Ni1 Pt2 Ru1 Si4 [Pm] was studied in GGA-PBEsol, where its formation enthalpy equals -0.68 eV atom⁻¹.
WMoO5 [I4mm] was studied in GGA-PBE, where its formation enthalpy equals -1.86 eV atom⁻¹.
Ba2 Bi1 O6 Ta1 [R3̄] was studied in SCAN (remark: doubtful: it includes the strain energy of another functional's geometry), where its formation enthalpy equals -2.77 eV atom⁻¹.
Within r²SCAN, Cu2S [Cmcm] is found to have a formation enthalpy of -0.22 eV atom⁻¹. Measurements on Cu2S (phase not stated) find a formation enthalpy of -79.5 kJ/mol.
Co2CuAg [P3m1] was studied in LAK (remark: doubtful: it includes the strain energy of another functional's geometry), where its formation enthalpy equals 0.25 eV atom⁻¹.
Within MACE-MPA-0 (machine-learned potential), Ge2 Pb1 Si1 [P3m1] is found to have a formation enthalpy of 0.23 eV atom⁻¹.
Within GGA-PBE, ZrTi2Ni9 [R-3m] is found to have a formation enthalpy of -0.46 eV atom⁻¹.
Ge1 Se2 Zn1 [R3̄m] was studied in LDA, where its formation enthalpy equals -0.31 eV atom⁻¹.
Ag1 Ca2 Co1 [P4/mmm] was studied in LAK (remark: doubtful: it includes the strain energy of another functional's geometry), where its formation enthalpy equals 0.13 eV atom⁻¹.
SnGeS2 [Cm] was studied in PET-OMat-S (machine-learned potential), where its formation enthalpy equals -0.31 eV atom⁻¹.
Ge1 Sb1 [F4̄3m] was studied in LDA, where its formation enthalpy equals 0.35 eV atom⁻¹.
Within GGA-PBE, β-Ge3N4 [P63/m] (remark: doubtful: it includes the strain energy of another functional's geometry) is found to have a formation enthalpy of -0.06 eV atom⁻¹. Experiment gives Ge3N4 (phase not stated) a formation enthalpy of -65.3 kJ/mol (298 K).